* clean W(110) surface, reaction [S]* + HfCl4 → Cl* + [S]HfCl3* at a full inhibitor layer of benzenethiol (bound by PhSH → C6H5* + S* + ½ H2; 2.0 per nm²), 1.48 nm² surface unit cell, gas-phase pressure of 10 Pa: transition-state theory on r²SCAN+rVV10 (remark: not checked against measurements; with estimated vibrations) log10(A / s⁻¹) for the reaction from the adsorbed state at 250 °C 13.1, log10 of the rate constant from the adsorbed state in s⁻¹ at 250 °C 11.3
* clean Ru(0001) surface, reaction Ta(NMe2)5 → C10H29N5Ta* + H* (by C-H scission; Ta(NMe2)5 = pentakis(dimethylamido)tantalum) at a full inhibitor layer of acetylacetone (enol) (bound by Hacac → C5H7O2* + ½ H2; 2.5 per nm²), less one molecule per cell,, 1.57 nm² surface unit cell, gas-phase pressure of 10 Pa: transition-state theory on r²SCAN+rVV10 (remark: not checked against measurements; with estimated vibrations) log10(A / s⁻¹) for the reaction from the adsorbed state at 250 °C 9.6, log10 of the rate constant from the adsorbed state in s⁻¹ at 250 °C 4.2
* non-crystalline HfO2 with 6.7 surface OH groups per square nanometer, reaction Hf(NMe2)4 → HfC8H24N4(H)* (in which the surface's O-H bond parts, with what it took from the surface in brackets; Hf(NMe2)4 = tetrakis(dimethylamido)hafnium) at a full inhibitor layer of benzenethiol (bound by PhSH + OH* → C6H5S* + H2O; 4.2 per nm²), less one molecule per cell,, 1.19 nm² surface unit cell, gas-phase pressure of 10 Pa: transition-state theory on r²SCAN+rVV10 (remark: not checked against measurements; an unconfirmed saddle; one patch of a glass that a learned potential made; with estimated vibrations) log10(A / s⁻¹) for the reaction from the adsorbed state at 250 °C 9.2, log10 of the rate constant from the adsorbed state in s⁻¹ at 250 °C 9.3
* Cu2O(100) with 5.6 bridging OH per nm² (a model of copper's native oxide), reaction O-H* + Mo(C6H6)2 → O-Mo(C6H6)(C6H6·H)*, 1.43 nm² cell, gas at 10 Pa: transition-state theory on r²SCAN+rVV10 (remark: this method missed its lab check on sticking probabilities; a lower path may exist; with estimated vibrations) log10(A / s⁻¹) for the reaction from the adsorbed state at 250 °C 13.1, log10 of the rate constant from the adsorbed state in s⁻¹ at 250 °C 0.4
* clean Cu(111) surface, reaction [C6H6N]* + HfCp(NMe2)3 → NMe2* + [C6H6N]Hf(C5H5)(NMe2)2 (HfCp(NMe2)3 = (cyclopentadienyl)tris(dimethylamido)hafnium) at a full inhibitor layer of aniline (bound by aniline → C6H6N* + ½ H2; 5.4 per nm²), less one molecule per cell,, 1.48 nm² surface unit cell, gas-phase pressure of 10 Pa: transition-state theory on r²SCAN+rVV10 (remark: not checked against measurements; a higher saddle may lie on the way; a surface atom is drawn up, over an unknown barrier; an inhibitor lifts off the surface, over an unknown barrier; from a constrained structure, not a true saddle; the true top may be higher; with estimated vibrations) log10(A / s⁻¹) for the reaction from the adsorbed state at 250 °C 12.7, log10 of the rate constant from the adsorbed state in s⁻¹ at 250 °C -14.0
* clean Mo(110) surface, reaction SiMe(NMe2)3 → C7H20N3Si* + H* (by C-H scission; SiMe(NMe2)3 = tris(dimethylamino)(methyl)silane), 1.12 nm² surface unit cell, gas-phase pressure of 10 Pa: transition-state theory on r²SCAN+rVV10 (remark: this method missed its lab check on sticking probabilities; with estimated vibrations) log10(A / s⁻¹) for the reaction from the adsorbed state at 250 °C 12.7, log10 of the rate constant from the adsorbed state in s⁻¹ at 250 °C 9.7
* bare TiN(100), reaction [C2F3O2]* + Ru(EtCp)2 → EtCp* + [C2F3O2]Ru(EtCp)* (Ru(EtCp)2 = bis(ethylcyclopentadienyl)ruthenium) at a full inhibitor layer of CF3COOH (bound by CF3COOH → C2O2F3* + ½ H2; 5.6 per nm²), 1.78 nm² cell, gas at 10 Pa: transition-state theory on r²SCAN+rVV10 (remark: not checked against measurements; from a constrained structure, not a true saddle; with estimated vibrations) log10(A / s⁻¹) for the reaction from the adsorbed state at 250 °C 13.5, log10 of the rate constant from the adsorbed state in s⁻¹ at 250 °C -57.2
* non-crystalline SiO2 with 4.1 surface OH groups per square nanometer, reaction O-H* + MoCl5 → O-MoCl4* + HCl at a full inhibitor layer of trimethoxy(propyl)silane (bound by Si(nPr)(OMe)3 + H* → SiC5H13O2* + CH4O; 2.8 per nm²), 1.45 nm² surface unit cell, gas-phase pressure of 10 Pa: transition-state theory on r²SCAN+rVV10 (remark: not checked against measurements; a higher saddle may lie on the way; one patch of a glass that a learned potential made; the slab has a lower form; with estimated vibrations) log10(A / s⁻¹) for the reaction from the adsorbed state at 400 °C 12.2, log10 of the rate constant from the adsorbed state in s⁻¹ at 400 °C -9.7